Simulation summary

bare Mo(110) as against amorphous Ta₂O₅ with 4.7 × 10¹⁴ OH/cm², initial uptake of MoO2Cl2 after the inhibitor aniline (100 Pa; a full layer wherever it stays), gas-phase precursor at a pressure of 10 Pa; transition-state theory on rev-vdW-DF2//r2SCAN+rVV10 (no better than guessing on published processes) (remark: this method missed its lab check on sticking probabilities; first steps on ideal surfaces, not a film's selectivity; one patch of a glass that a learned potential made; the limits are for a further step that takes 1 s or no time; the slab has a lower form; this approach missed its lab check on selectivity; uptake on Mo(110) may be too high); lower limit of log10 of the uptake rate on Mo(110) over that on Ta2O5 (250 °C) 5.2; lower limit of log10 of the uptake rate on Mo(110) over that on Ta2O5 (400 °C) 4.1; lower limit of log10 of the uptake rate on Mo(110) over that on Ta2O5 (550 °C) 3.5; upper limit of log10 of the uptake rate on Mo(110) over that on Ta2O5 (250 °C) 22.2; upper limit of log10 of the uptake rate on Mo(110) over that on Ta2O5 (400 °C) 20.3; upper limit of log10 of the uptake rate on Mo(110) over that on Ta2O5 (550 °C) 19.2